First-principles data

antipolar orthorhombic (Pbca) ZrO2 co-doped with 3.12 cat.% Zn and 3.12 cat.% W, no applied stress, one SQS realization with cell contents Zr30ZnWO64 / r²SCAN (remark: not checked against measurements) / energy difference from the polar Pca2_1 phase, E − E(Pca2_1): -8.2 meV per formula unit
beta-Ga2O3 [C2/m], defect pair of a S dopant on an O site and a N dopant on an O site, charge +3, at a 3-fold site of O, C1 symmetry, local vibrational mode: the only one, shared by the defect's N and S / r²SCAN (remark: its lab check passed, but had no case like this) / ω_harm: 909 cm^-1 / harmonic frequency calculated in the 80-atom host supercell with one k-point: 896 cm^-1 / harmonic LVM frequency with the defect's S as S-34 instead of S-32: 902 cm^-1 / harmonic wavenumber after ¹⁴N → ¹⁵N isotopic substitution at the defect N atom: 889 cm^-1